Relaxed structures from a DFT study of Ti(CH3)Cl3 adsorbed on Si-terminated C54-TiSi2(111) precovered with 17.6 Ti per nm²

They can include metastable forms and reference structures, such as a clean host or a free molecule. Learned potentials proposed many of the starting structures, and made any amorphous part.

A slab (CCl3H3Si48Ti49, net moment 2.2 μB), relaxed in rev-vdW-DF2 with the first 30 atoms held:
104
Lattice="11.8869 0 0 -3.2621 11.4608 0 0 0 25" pbc="T T F"
Si 0.07 2.651 6
Si 6.014 2.651 6
Si 2.945 6.471 6
Si 8.889 6.471 6
Si -0.123 10.292 6
Si 5.82 10.292 6
Si 3.042 1.896 6.934
Si 8.986 1.896 6.934
Si -0.026 5.716 6.934
Si 5.917 5.716 6.934
Si 2.849 9.536 6.934
Si 8.792 9.536 6.934
Ti 5.072 0.384 7.256
Ti 11.016 0.384 7.256
Ti 2.004 4.204 7.256
Ti 7.947 4.204 7.256
Ti -1.065 8.024 7.256
Ti 4.879 8.024 7.256
Ti -0.968 3.448 8.19
Ti 4.975 3.448 8.19
Ti 1.907 7.269 8.19
Ti 7.85 7.269 8.19
Ti -1.162 11.089 8.19
Ti 4.782 11.089 8.19
Si 1.062 1.936 8.512
Si 7.005 1.936 8.512
Si 3.937 5.757 8.512
Si 9.88 5.757 8.512
Si 0.868 9.577 8.512
Si 6.812 9.577 8.512
Si 4.023 1.179 9.431
Si 9.972 1.177 9.431
Si 0.957 4.986 9.439
Si 6.891 4.989 9.437
Si -2.11 8.814 9.428
Si 3.825 8.812 9.425
Si 2.964 3.428 9.732
Si 8.901 3.424 9.725
Si -0.114 7.227 9.712
Si 5.825 7.231 9.713
Si 2.753 11.06 9.707
Si 8.709 11.062 9.713
Si -0.078 2.697 10.731
Si 5.847 2.704 10.73
Si 8.743 6.518 10.738
Si -0.271 10.347 10.71
Si 5.677 10.347 10.718
Si 2.792 6.509 10.751
Ti 1.981 1.215 11.023
Ti 7.903 1.211 10.99
Ti -1.095 5.024 11.029
Ti 4.854 5.036 11.05
Ti 1.768 8.845 10.992
Ti 7.717 8.844 10.988
Ti 4.934 0.375 11.846
Ti 10.882 0.376 11.847
Ti -1.191 8.015 11.842
Ti 4.727 7.999 11.844
Ti 1.869 4.176 11.875
Ti 7.793 4.176 11.858
Si 3.792 10.34 12.299
Si -2.103 10.374 12.342
Si 4.059 2.742 12.442
Si 9.949 2.741 12.382
Si 0.912 6.505 12.358
Si 6.864 6.523 12.352
Si 6.411 9.713 13.235
Si 0.676 2.061 13.287
Si 6.614 2.092 13.336
Si 3.537 5.869 13.348
Si 9.505 5.866 13.284
Si 0.458 9.735 13.265
Ti 8.732 0.65 13.53
Ti 2.563 8.288 13.573
Ti 8.544 8.318 13.558
Ti 2.829 0.688 13.667
Ti -0.271 4.459 13.675
Ti 5.727 4.507 13.778
Ti -0.506 7.394 14.328
Ti 5.45 7.424 14.307
Ti 2.406 11.208 14.274
Ti 8.343 11.203 14.302
Ti 2.551 3.577 14.37
Ti 8.483 3.565 14.398
Ti 7.625 6.163 14.937
Ti -1.499 9.839 14.939
Ti 4.434 9.832 14.89
Ti 10.602 2.145 14.955
Ti 1.524 6.03 14.977
Ti 4.708 2.251 15.072
Ti 7.478 1.249 15.736
Ti 1.438 1.388 15.71
Ti 1.269 9.06 15.666
Ti 7.16 9.105 15.659
Ti 4.286 5.261 15.839
Ti 10.151 5.275 15.806
Ti 6.772 4.24 16.617
Cl 9.085 2.924 16.904
Cl 5.818 2.072 17.356
Cl 8.284 6.107 17.37
C 5.063 5.13 17.873
H 4.833 6.222 17.873
H 4.112 4.572 18.053
H 5.679 4.962 18.773

A slab (CCl3H3Si48Ti49, net moment 2.1 μB), relaxed in rev-vdW-DF2 with the first 30 atoms held:
104
Lattice="11.8869 0 0 -3.2621 11.4608 0 0 0 25" pbc="T T F"
Si 0.07 2.651 6
Si 6.014 2.651 6
Si 2.945 6.471 6
Si 8.889 6.471 6
Si -0.123 10.292 6
Si 5.82 10.292 6
Si 3.042 1.896 6.934
Si 8.986 1.896 6.934
Si -0.026 5.716 6.934
Si 5.917 5.716 6.934
Si 2.849 9.536 6.934
Si 8.792 9.536 6.934
Ti 5.072 0.384 7.256
Ti 11.016 0.384 7.256
Ti 2.004 4.204 7.256
Ti 7.947 4.204 7.256
Ti -1.065 8.024 7.256
Ti 4.879 8.024 7.256
Ti -0.968 3.448 8.19
Ti 4.975 3.448 8.19
Ti 1.907 7.269 8.19
Ti 7.85 7.269 8.19
Ti -1.162 11.089 8.19
Ti 4.782 11.089 8.19
Si 1.062 1.936 8.512
Si 7.005 1.936 8.512
Si 3.937 5.757 8.512
Si 9.88 5.757 8.512
Si 0.868 9.577 8.512
Si 6.812 9.577 8.512
Si 4.028 1.176 9.431
Si 9.966 1.179 9.431
Si 0.947 4.989 9.437
Si 6.9 4.987 9.439
Si -2.119 8.811 9.426
Si 3.833 8.813 9.429
Si 2.957 3.423 9.723
Si 8.909 3.429 9.732
Si -0.118 7.232 9.716
Si 5.83 7.228 9.713
Si 2.766 11.061 9.714
Si 8.696 11.059 9.707
Si -0.097 2.704 10.723
Si 5.868 2.697 10.731
Si 2.796 6.518 10.741
Si 8.74 6.509 10.749
Si -0.268 10.347 10.72
Si 5.672 10.346 10.709
Ti 1.959 1.211 10.987
Ti 7.926 1.214 11.025
Ti 4.846 5.024 11.027
Ti 1.774 8.846 10.992
Ti 7.712 8.845 10.995
Ti -1.085 5.036 11.057
Ti 4.94 0.373 11.846
Ti 10.876 0.375 11.845
Ti -1.216 8.001 11.847
Ti 4.75 8.014 11.843
Ti 1.847 4.175 11.857
Ti 7.813 4.176 11.874
Si -2.154 10.341 12.303
Si 3.844 10.375 12.345
Si 4.004 2.733 12.371
Si 10.014 2.745 12.446
Si 0.921 6.52 12.369
Si 6.859 6.509 12.355
Si 0.464 9.718 13.239
Si 0.669 2.108 13.315
Si 6.622 2.059 13.288
Si 3.558 5.878 13.286
Si 9.483 5.871 13.341
Si 6.405 9.736 13.267
Ti 2.779 0.654 13.524
Ti 2.598 8.323 13.565
Ti 8.513 8.291 13.583
Ti 8.778 0.69 13.676
Ti 5.666 4.459 13.66
Ti -0.209 4.511 13.821
Ti -0.497 7.431 14.312
Ti 5.443 7.396 14.325
Ti 2.399 11.205 14.301
Ti 8.345 11.217 14.277
Ti 2.563 3.572 14.384
Ti 8.5 3.576 14.363
Ti -1.508 9.849 14.897
Ti 4.446 9.839 14.943
Ti 4.653 2.14 14.951
Ti 7.463 6.023 14.966
Ti 1.686 6.162 14.962
Ti 10.665 2.263 15.094
Ti 1.489 1.34 15.72
Ti 7.388 1.388 15.714
Ti 1.212 9.117 15.664
Ti 7.215 9.059 15.67
Ti 4.223 5.274 15.8
Ti 10.163 5.27 15.837
Ti 0.922 4.124 16.608
Cl 3.123 2.84 16.939
H 10.703 1.898 17.209
C -0.066 2.05 17.23
Cl 2.386 6.056 17.374
H 0.324 1.052 17.553
Cl -0.874 5.148 18.043
H 0.046 2.672 18.148

A slab (CCl3H3Si48Ti49, net moment 3.1 μB), relaxed in rev-vdW-DF2 with the first 30 atoms held:
104
Lattice="11.8869 0 0 -3.2621 11.4608 0 0 0 25" pbc="T T F"
Si 0.07 2.651 6
Si 6.014 2.651 6
Si 2.945 6.471 6
Si 8.889 6.471 6
Si -0.123 10.292 6
Si 5.82 10.292 6
Si 3.042 1.896 6.934
Si 8.986 1.896 6.934
Si -0.026 5.716 6.934
Si 5.917 5.716 6.934
Si 2.849 9.536 6.934
Si 8.792 9.536 6.934
Ti 5.072 0.384 7.256
Ti 11.016 0.384 7.256
Ti 2.004 4.204 7.256
Ti 7.947 4.204 7.256
Ti -1.065 8.024 7.256
Ti 4.879 8.024 7.256
Ti -0.968 3.448 8.19
Ti 4.975 3.448 8.19
Ti 1.907 7.269 8.19
Ti 7.85 7.269 8.19
Ti -1.162 11.089 8.19
Ti 4.782 11.089 8.19
Si 1.062 1.936 8.512
Si 7.005 1.936 8.512
Si 3.937 5.757 8.512
Si 9.88 5.757 8.512
Si 0.868 9.577 8.512
Si 6.812 9.577 8.512
Si 4.019 1.17 9.441
Si 9.965 1.172 9.428
Si 0.956 4.995 9.431
Si 6.891 4.998 9.421
Si -2.104 8.816 9.432
Si 3.823 8.819 9.434
Si 2.951 3.413 9.721
Si 8.898 3.415 9.703
Si -0.108 7.24 9.715
Si 5.824 7.246 9.713
Si 2.757 11.065 9.733
Si 8.712 11.059 9.715
Si -0.068 2.699 10.718
Si 5.849 2.696 10.741
Si 2.785 6.525 10.717
Si 8.75 6.532 10.716
Si -0.263 10.342 10.739
Si 5.656 10.347 10.74
Ti 1.968 1.203 11.037
Ti 7.906 1.215 11.006
Ti -1.098 5.022 11.004
Ti 4.832 5.031 10.994
Ti 1.783 8.858 11.042
Ti 7.718 8.862 10.998
Ti 10.881 0.359 11.84
Ti 7.796 4.184 11.821
Ti -1.184 8.015 11.85
Ti 4.934 0.358 11.891
Ti 1.86 4.186 11.863
Ti 4.73 8.008 11.855
Si 9.969 2.709 12.324
Si 6.862 6.525 12.3
Si 3.979 2.691 12.361
Si 0.955 6.545 12.371
Si 3.813 10.345 12.414
Si -2.083 10.368 12.394
Si 9.504 5.905 13.231
Si 0.653 2.092 13.314
Si 6.59 2.079 13.314
Si 3.506 5.932 13.276
Si 6.416 9.69 13.308
Si 0.452 9.752 13.376
Ti 8.559 8.283 13.525
Ti 8.736 0.681 13.587
Ti -0.265 4.503 13.647
Ti 5.625 4.492 13.561
Ti 2.788 0.676 13.706
Ti 2.605 8.335 13.707
Ti 8.517 3.618 14.21
Ti 2.612 3.605 14.342
Ti -0.477 7.422 14.328
Ti 5.454 7.38 14.28
Ti 8.275 11.208 14.318
Ti 2.423 11.238 14.401
Ti 7.488 5.994 14.874
Ti 4.655 2.238 14.992
Ti 10.51 2.234 15
Ti 1.567 6.042 14.98
Ti -1.597 9.838 15.105
Ti 4.578 9.891 15.056
Ti 7.568 1.492 15.733
Ti 4.343 5.27 15.676
Ti 10.196 5.286 15.662
Ti 1.267 1.452 15.803
Ti 7.411 8.872 15.755
Ti 1.246 9.054 15.756
Ti 7.771 11.453 16.871
Cl 5.777 9.953 17.315
Cl 9.5 1.882 17.374
Cl 9.179 9.447 17.416
H 1.93 0.773 17.857
C 0.865 1.125 17.907
H 0.888 2.238 17.981
H 0.493 0.765 18.881

A slab (CCl3H3Si48Ti49, net moment 2.2 μB), relaxed in rev-vdW-DF2 with the first 30 atoms held:
104
Lattice="11.8869 0 0 -3.2621 11.4608 0 0 0 25" pbc="T T F"
Si 0.07 2.651 6
Si 6.014 2.651 6
Si 2.945 6.471 6
Si 8.889 6.471 6
Si -0.123 10.292 6
Si 5.82 10.292 6
Si 3.042 1.896 6.934
Si 8.986 1.896 6.934
Si -0.026 5.716 6.934
Si 5.917 5.716 6.934
Si 2.849 9.536 6.934
Si 8.792 9.536 6.934
Ti 5.072 0.384 7.256
Ti 11.016 0.384 7.256
Ti 2.004 4.204 7.256
Ti 7.947 4.204 7.256
Ti -1.065 8.024 7.256
Ti 4.879 8.024 7.256
Ti -0.968 3.448 8.19
Ti 4.975 3.448 8.19
Ti 1.907 7.269 8.19
Ti 7.85 7.269 8.19
Ti -1.162 11.089 8.19
Ti 4.782 11.089 8.19
Si 1.062 1.936 8.512
Si 7.005 1.936 8.512
Si 3.937 5.757 8.512
Si 9.88 5.757 8.512
Si 0.868 9.577 8.512
Si 6.812 9.577 8.512
Si 4.02 1.177 9.425
Si 9.965 1.17 9.437
Si 0.949 4.995 9.428
Si 6.901 4.995 9.431
Si -2.119 8.817 9.433
Si 3.836 8.812 9.434
Si 2.951 3.419 9.712
Si 8.895 3.414 9.716
Si -0.118 7.244 9.717
Si 5.835 7.243 9.718
Si 2.765 11.056 9.711
Si 8.703 11.061 9.725
Si -0.085 2.697 10.736
Si 5.867 2.705 10.721
Si 2.797 6.527 10.727
Si 8.726 6.523 10.714
Si -0.283 10.343 10.725
Si 5.678 10.339 10.74
Ti 1.97 1.212 11.015
Ti 7.909 1.206 11.021
Ti -1.109 5.03 10.998
Ti 4.843 5.029 11
Ti 1.775 8.861 11.001
Ti 7.73 8.86 11.045
Ti 4.931 0.369 11.832
Ti 1.851 4.182 11.842
Ti 10.879 0.358 11.873
Ti 7.811 4.189 11.857
Ti -1.223 8 11.855
Ti 4.753 8.005 11.857
Si 4.018 2.724 12.35
Si 9.933 2.698 12.349
Si 0.913 6.532 12.325
Si 6.904 6.554 12.378
Si -2.104 10.358 12.404
Si 3.84 10.358 12.379
Si 0.649 2.068 13.309
Si 6.597 2.087 13.308
Si 3.552 5.887 13.253
Si 9.454 5.913 13.284
Si 0.443 9.661 13.277
Si 6.387 9.724 13.359
Ti 2.619 8.269 13.546
Ti 2.811 0.692 13.619
Ti 8.702 0.676 13.628
Ti -0.304 4.477 13.581
Ti 5.679 4.504 13.605
Ti 8.564 8.329 13.715
Ti 2.576 3.593 14.291
Ti 8.545 3.583 14.335
Ti -0.518 7.371 14.314
Ti 5.456 7.424 14.348
Ti 2.277 11.173 14.284
Ti 8.338 11.222 14.343
Ti 1.562 5.983 14.889
Ti 10.568 2.202 14.965
Ti 4.665 2.264 14.959
Ti 7.514 6.023 14.971
Ti 4.389 9.928 15.081
Ti -1.349 9.963 15.078
Ti 4.297 5.238 15.676
Ti 10.282 5.223 15.688
Ti 1.375 8.865 15.728
Ti 7.22 9.03 15.746
Ti 1.472 1.391 15.761
Ti 7.242 1.402 15.792
Ti 1.567 11.252 16.81
Cl 5.347 2.154 17.363
Cl 4.083 10.964 17.424
Cl -0.916 11.265 17.405
H 2.268 8.449 17.761
H 0.484 8.634 17.917
C 1.441 9.201 17.86
H 1.59 9.676 18.843

A slab (CCl3H3Si48Ti49, net moment 2.1 μB), relaxed in rev-vdW-DF2 with the first 30 atoms held:
104
Lattice="11.8869 0 0 -3.2621 11.4608 0 0 0 25" pbc="T T F"
Si 0.07 2.651 6
Si 6.014 2.651 6
Si 2.945 6.471 6
Si 8.889 6.471 6
Si -0.123 10.292 6
Si 5.82 10.292 6
Si 3.042 1.896 6.934
Si 8.986 1.896 6.934
Si -0.026 5.716 6.934
Si 5.917 5.716 6.934
Si 2.849 9.536 6.934
Si 8.792 9.536 6.934
Ti 5.072 0.384 7.256
Ti 11.016 0.384 7.256
Ti 2.004 4.204 7.256
Ti 7.947 4.204 7.256
Ti -1.065 8.024 7.256
Ti 4.879 8.024 7.256
Ti -0.968 3.448 8.19
Ti 4.975 3.448 8.19
Ti 1.907 7.269 8.19
Ti 7.85 7.269 8.19
Ti -1.162 11.089 8.19
Ti 4.782 11.089 8.19
Si 1.062 1.936 8.512
Si 7.005 1.936 8.512
Si 3.937 5.757 8.512
Si 9.88 5.757 8.512
Si 0.868 9.577 8.512
Si 6.812 9.577 8.512
Si 4.02 1.17 9.426
Si 9.969 1.174 9.428
Si 0.953 5 9.431
Si 6.904 4.998 9.43
Si -2.111 8.806 9.439
Si 3.821 8.805 9.44
Si 2.943 3.414 9.702
Si 8.901 3.421 9.713
Si 5.83 7.246 9.729
Si -0.101 7.251 9.734
Si 2.758 11.049 9.714
Si 8.705 11.047 9.71
Si -0.078 2.707 10.71
Si 5.874 2.708 10.72
Si 2.772 6.521 10.72
Si 8.741 6.519 10.738
Si -0.265 10.328 10.749
Si 5.668 10.333 10.746
Ti 1.962 1.202 10.99
Ti 7.911 1.201 10.991
Ti -1.089 5.036 11.025
Ti 4.829 5.03 10.977
Ti 7.721 8.846 11.025
Ti 1.797 8.855 11.066
Ti 4.929 0.358 11.845
Ti 10.886 0.373 11.838
Ti 1.867 4.199 11.842
Ti 7.816 4.2 11.846
Ti -1.193 7.994 11.877
Ti 4.718 7.977 11.87
Si 3.98 2.691 12.288
Si 9.975 2.732 12.343
Si -2.152 10.326 12.343
Si 6.871 6.562 12.384
Si 3.798 10.325 12.379
Si 1.014 6.572 12.459
Si 6.608 2.079 13.235
Si 0.651 2.095 13.261
Si 3.557 5.938 13.342
Si 9.487 5.884 13.293
Si 0.487 9.681 13.348
Si 6.429 9.69 13.286
Ti 5.648 4.474 13.493
Ti 2.763 0.642 13.569
Ti 8.736 0.679 13.565
Ti 8.54 8.284 13.648
Ti -0.244 4.513 13.659
Ti 2.686 8.321 13.878
Ti 2.595 3.564 14.255
Ti 8.536 3.57 14.302
Ti 8.323 11.221 14.31
Ti 2.385 11.255 14.314
Ti -0.521 7.394 14.369
Ti 5.468 7.378 14.489
Ti 4.626 2.197 14.883
Ti 10.582 2.203 14.94
Ti 7.513 5.971 14.967
Ti -1.539 9.85 14.957
Ti 4.574 9.996 14.973
Ti 1.629 6.06 15.081
Ti 1.475 1.416 15.662
Ti 7.351 1.492 15.665
Ti 4.408 5.098 15.689
Ti 10.249 5.215 15.72
Ti 7.135 9.156 15.773
Ti 1.16 9.108 15.859
Ti 3.879 7.998 16.634
C 5.868 6.519 16.781
H 6.998 6.57 16.942
H 5.665 5.495 17.246
Cl 2.767 5.87 17.328
Cl 5.354 9.892 17.385
H 5.597 7.182 17.655
Cl 2.079 9.037 18.039
